Calculated properties

## gaseous MnS, name: manganese monosulfide
binary-encounter-Bethe (BEB) theory on Hartree-Fock orbitals with an ωB97M-V threshold results
remark: not checked against measurements; its ionization threshold is unsure; Hartree-Fock's electronic state may differ from DFT's
total electron impact ionisation cross-section at 10 eV: 0.741 Å²
total electron impact ionisation cross-section at 12 eV: 1.92 Å²
total electron impact ionisation cross-section at 15 eV: 3.51 Å²
total electron impact ionisation cross-section at 20 eV: 5.34 Å²
total electron impact ionisation cross-section at 30 eV: 7.32 Å²
total electron impact ionisation cross-section at 50 eV: 8.35 Å²

## amorphous SiO$_{2}$ with a surface OH density of 4.1 nm⁻², band of the rock of CH2 bonded to C and N (mixed with the rock of CH3 bonded to C; 2 modes per cell) at the reacting site after the step O-H* + O-Hf(NEtMe)3* → (O)2Hf(NEtMe)2* + HNEtMe (earlier: Hf(NEtMe)4 binds at O-H and loses NEtMe as HNEtMe), 1.5 nm² cell
r²SCAN+rVV10 results
remark: not checked against measurements; one small patch, and a learned potential made the glass; the product may have lower forms
I$_{IR}$ per cell (E ⊥ surface): 2.4 km/mol

## product complex of the gas-phase ligand exchange Cu(iPr-amd) + AlCl3 → CuCl + Al(iPr-amd)Cl2, singlet; iPr-amd: N,N'-diisopropylacetamidinate
ωB97X-D3(BJ) results
d(Al–N) for the bond formed by the reaction: 1.87 Å
Mayer bond order (MBO) of the Al–N bond created during the reaction: 1.62

## a-HfO$_{2}$ (6.7 OH/nm²), reaction MoCl5 → MoCl4* + Cl* at a full inhibitor layer of butanethiol (bound by BuSH + OH* → C4H9S* + H2O; 3.3 per nm²), 1.19 nm² cell
optB88-vdW//r²SCAN+rVV10 results
remark: not checked against measurements; from a constrained structure, not a true saddle; one patch of a glass that a learned potential made
transition-state energy relative to the separated reactants: -0.42 eV
E$_{a}$ from the adsorbed state: 1.24 eV
increase in TS energy caused by the inhibitor, relative to the uninhibited surface, each at its best site: 1.94 eV

## pair of B20-CoSi(001) leads joined through 2.6 × 10¹⁴ atoms cm⁻² of oxygen, listed from the bottom up, close-packed rows parallel
PBEsol + Landauer transport results
remark: the same calculation in r2SCAN missed its lab check on sharp joins of pure metals; an idealized interface; may not be converged; sensitive to the cell, as the crystal has few channels; its magnetic state is unsure
spin-resolved specific resistance (spin up): 38.4 fΩ m²
spin-down specific resistance: 42.7 fΩ m²

## bare TiSi$_{2}$ (001) substrate (C54 phase), surface Si atom (bonded to Si and 4 Ti, and to Si of the adsorbate; 0.2 Å above the adsorbate-free surface's top heavy atom) beside reacted SiMe3Cl (split into C3H9Si (on Si and Ti) and Cl (on Ti)), coverage 0.64 per nm²
PBEsol ΔSCF on r²SCAN+rVV10 geometries results
remark: its lab check passed, but had no case like this; the thin slab distorts; the surface is metastable, as it has a lower form; other products may be lower
binding energy E$_{b}$ of the silicon 2p3/2 level with respect to the Fermi energy after calibration to one experimental line: 99.34 eV
Si 2p3/2 CLS relative to the substrate component: 0.18 eV

## the Σ3 (44-5)/(-2-27)[1-10] asymmetric tilt grain boundary in fcc Rh
RPBE results
remark: the same calculation in r2SCAN missed its lab check
γ$_{GB}$: 1.130 J/m²

## Ru (ruthenium) (P6$_{3}$/mmc, #194), interstitial boron ($\mathrm{B_{i}}$) diffusion, in the fastest direction, along [001]
PBEsol + harmonic transition-state theory on rescaled r²SCAN geometries and vibrations results
remark: the same calculation in r2SCAN missed its lab check on diffusivities
log10 diffusivity (m²/s, T = 100 °C): -30.6
log10 diffusivity (m²/s, T = 400 °C): -19.7
log10 diffusivity (m²/s, T = 800 °C): -14.7
Arrhenius activation energy E$_{a}$ of diffusion at 400 °C: 1.81 eV
log10 D$_{0}$ (D$_{0}$ in m²/s, T = 400 °C): -6.2

## gas-phase reaction Ga(acac)3 → Ga(acac)2 + acac, acac: acetylacetonato
ωB97M(2)//PBE0-D3(BJ) results
remark: not checked against measurements; the program warned about an electronic state
bond strength as the dissociation enthalpy at T = 298 K: 434.8 kJ mol⁻¹

## gaseous SF4
PBE0-D3(BJ) results
dipole moment: 0.61 D
orbital energy of the HOMO: -9.93 eV
calculated HOMO–LUMO gap: 7.87 eV
E$_{ZPE}$: 30.8 kJ mol⁻¹
absolute entropy at 298 K (standard state): 295 J/(mol K)
harmonic vibrational frequency of the most intense IR band: 740 cm^-1

## bare CoSi2(111), ending in a Si-Co-Si trilayer, intact adsorbed C2H2, coverage 0.91 per nm²
r²SCAN on r²SCAN+rVV10 geometries results
work function Φ of the adsorbate/substrate system: 4.94 eV

## Al5W (P6322), W on Al's site, site of multiplicity 6 and symmetry .2.
PBEsol + dilute-defect thermodynamics results
remark: not checked against measurements
effective formation energy at 300 °C in the stoichiometric crystal: 1.93 eV
apparent defect formation energy at 300 °C, 0.2 at.% excess Al: 3.40 eV
apparent defect formation energy at 300 °C, 0.2 at.% excess W: 0.39 eV

## Zn_Mo defect in a free-standing 2H-MoTe$_{2}$ monolayer
HSE06 hybrid DFT results
remark: such values missed their lab check
trap level E$_{t}$ − E$_{v}$ (+1/0): 0.21 eV
trap depth E$_{c}$ − E$_{t}$ (+1/0): 1.36 eV
(+1/0) charge transition level relative to the vacuum level: -5.00 eV
trap level E$_{t}$ − E$_{v}$ (0/−1): 0.87 eV
trap depth E$_{c}$ − E$_{t}$ (0/−1): 0.70 eV
(0/-1) charge transition level relative to the vacuum level: -4.35 eV

## perovskite-type SrHfO$_{3}$ with 2 Ta on the Hf sublattice and 1 vacancy on the Sr sublattice per 8 formula units, lowest arrangement found, stress-free, space group P1, pseudocubic axes a ≤ b ≤ c
DFT (PBEsol) results
remark: not checked against measurements; includes local shifts around the defects
mean polar displacement Δ_Hf along a: 0.003 Å
b component of the average Hf polar displacement: 0.006 Å
mean polar displacement Δ_Hf along c: 0.019 Å

## a-Al$_{2}$O$_{3}$ (7.2 OH/nm²), reaction [C2H5O]* + Ru(tmm)(CO)3 → [C2H5O]Ru(tmm)(CO)2* + CO (Ru(tmm)(CO)3 = tricarbonyl(trimethylenemethane)ruthenium) at a full inhibitor layer of ethanol (bound by EtOH + OH* → C2H5O* + H2O; 5.4 per nm²), 1.11 nm² cell, gas at 10 Pa
transition-state theory on rev-vdW-DF2//r²SCAN+rVV10 results
remark: not checked against measurements; one patch of a glass that a learned potential made; the slab has a lower form; with estimated vibrations
Arrhenius activation energy of the reaction from the adsorbed state at 250 °C: 2.11 eV
lg(k/s⁻¹) for the reaction starting from the adsorbed state, 250 °C: -8.3
log10 of the reverse rate constant in s⁻¹ at 250 °C: 12.3
log10 of the reactive sticking probability at 250 °C: -22.4

## monoclinic gallium oxide, potassium on the gallium site, on the 4i site with 6 O neighbours at a mean 2.00 Å
HSE06 hybrid DFT results
remark: a lower state may be missing
300 K emission peak width (FWHM) for capture of a CBM electron by the -1 charge state: 0.69 eV

## clean rutile-SnO$_{2}$(110) slab, Cl atom (in Cl3Hf; bonded to Hf) of the adsorbed product of the step HfCl4 → HfCl3* + Cl*, coverage 0.78 per nm²
r²SCAN ΔSCF on r²SCAN+rVV10 geometries results
remark: its lab check passed, but had no case like this; the product may have lower forms
E$_{B}$(Cl 2p3/2) (adsorbate-free surface E$_{vac}$ = 0, calibrated to one experimental line): 205.17 eV

## the gas-phase dissociative ionization e⁻ + IrH2F2 → IrHF2⁺ + H + 2 e⁻
PBE0-D3(BJ)//ωB97X-D3(BJ) results
remark: not checked against measurements
thermodynamic threshold (T = 0 K): 12.78 eV

## gas-phase reaction ReI3 → ReI2 + I
ωB97M(2)//PBE0-D3(BJ) results
bond strength as the dissociation enthalpy at T = 298 K: 210.2 kJ mol⁻¹

## Zr_W+V_Se defect complex in free-standing 2H-WSe$_{2}$ single layer
HSE06 hybrid DFT results
remark: the spin is unsure; such sites, shapes and spins missed their lab check
net spin polarization N_↑ − N_↓ in the +1 charge state: 3 μ_B
net spin polarization N_↑ − N_↓ in the 0 charge state: 2 μ_B

## hexagonal nickel antimonide, (11-20) top surface, current along [0001], single crystal with fully diffuse surfaces
r²SCAN + a Boltzmann size-effect model results
remark: not checked against measurements; its bulk resistivity comes from a calculation that missed its lab check
295 K resistivity of a 5 nm-thick film: 21.6 micro-ohm cm
295 K resistivity of a 10 nm-thick film: 15.8 micro-ohm cm
295 K resistivity of a 20 nm-thick film: 12.4 micro-ohm cm

## vacancy-compensated Al-doped Pca2₁ HfO$_{2}$ (Al on 6.25% of cation sites, vacancies on 1.56% of O sites) with the dopants filling adjacent cation planes normal to b in turn, stress-free, Hf30Al2O63 cell
r²SCAN+rVV10 results
remark: not checked against measurements
polycrystalline bulk modulus in the Hill approximation: 203 GPa
shear modulus G (VRH): 104 GPa

## rutile titanium dioxide, beryllium on the titanium site
r²SCAN with HSE06 band edges results
remark: the host's gap is unsure; the carriers probably lie mostly on the host's atoms
trap level E$_{t}$ − E$_{v}$ (+2/−2): 0.85 eV
trap depth E$_{c}$ − E$_{t}$ (+2/−2): 2.53 eV

## gaseous Ta(OH)
ωB97M-V//PBE0-D3(BJ) results
remark: spin-orbit coupling is treated only roughly
ground-state spin multiplicity: 3

## H-passivated Si(100)-2×1 with each dimer atom bonded to one H, dicarbonyl(cyclopentadienyl)(ethyl)ruthenium adsorbed, 1.18 nm² cell
r²SCAN+rVV10 results
shortest distance from the molecule's O to the surface's Si: 3.39 Å

## InGaZnO4 (P2/m), Fe on Ga's site, Ga and Zn ordered in rows, charge 0, spin 5/2, about Cs symmetry, nucleus: In with 6 O at 2.15 to 2.21 Å, 3.62 Å from the atom with the most spin, mean of 2 alike
DD-PBE0 on HSE06 geometries results
remark: the isotropic part lacks core polarization
isotropic hyperfine coupling constant a$_{iso}$ for ¹¹⁵In: 2.44 MHz
axial hyperfine parameter b for indium-115 (with A∥ = a + 2b): 0.67 MHz

## an adlayer of RuCp on Al-terminated RuAl(100), 1.61 nm² cell
optB88-vdW//rev-vdW-DF2 results
remark: not checked against measurements; a forced packing, past saturation; the program warned about an electronic state
ΔE$_{f}$ per adsorbate at 5.6 nm^-2 vs. Ru(s), CH$_{4}$(g), H$_{2}$(g), mean: 6.55 eV

## tetragonal P4mm BaTiO$_{3}$(001) slab between two Ni-terminated NiAl(001) contacts held at the same potential, 16 cation planes thick, ending in TiO2 below and BaO above, CsCl-type NiAl strained to fit the film, abrupt single-domain model, polarized toward the top interface
r²SCAN+rVV10 results
remark: not checked against measurements; a band edge is near the Fermi level in r2SCAN+rVV10, so carriers may spill into the film
fraction of the bulk out-of-plane polarization retained at the center of the film: 99 %

## a Si dangling bond (backed by two Ge and one O) near the interface of HfO2/SiO2 on Si0.75Ge0.25(001) strained to Si, 0.4 Å into the Si0.75Ge0.25 from interface 4, the lower (001) face of Si0.75Ge0.25 against SiO2, total charge 0, reaction: among the atoms of Si-Cl + H2O, a step that breaks Si-Cl and forms Si-O, Hf-Cl and Cl-H
r²SCAN+rVV10 + transition-state theory with a kT/h prefactor results
remark: one path at one site in one model; a more direct path may be much lower; the reactants have a lower arrangement; not checked against measurements
log10 of the zero-point-energy-corrected forward reaction frequency in Hz (s⁻¹) at 125 °C: 9.2
log10 of the zero-point-energy-corrected forward reaction frequency in Hz (s⁻¹) at 400 °C: 10.9

## a-Si$_{3}$N$_{4}$ with 4.3 NH$_{2}$/nm² and 4.3 NH/nm², tetrakis(dimethylamido)hafnium adsorbed on a full inhibitor layer of methanesulfonic acid (bound by MeSO3H + NH2* → CH3SO3* + NH3; 3.4 per nm²), less one molecule per cell,, 1.16 nm² cell
HSE06-D3(BJ)//r²SCAN+rVV10 results
remark: not checked against measurements; one patch of a glass that a learned potential made; the slab has a lower form
ΔE$_{ads}$ for the molecularly adsorbed state (negative = stable): -1.05 eV

## [Ir(NH$_{3}$)$_{5}$(H$_{2}$O)]³⁺ + NH$_{3}$ ⇌ [Ir(NH$_{3}$)$_{6}$]³⁺ + H$_{2}$O in water
PBE0-D3(BJ)/SMD//B3LYP-D4 with no outer waters results
remark: the same calculation in ωB97M-V/SMD missed its lab check; the method's mean absolute error on like measurements is 8.8 log units
base-10 logarithm of the binding constant K at 25 °C: 12.3

## gas-phase dissociative electron attachment e⁻ + Si(vinyl) → Si + C2H3⁻
ωB97M-V//ωB97X-D3(BJ) results
remark: not checked against measurements
thermodynamic threshold (T = 0 K): 2.82 eV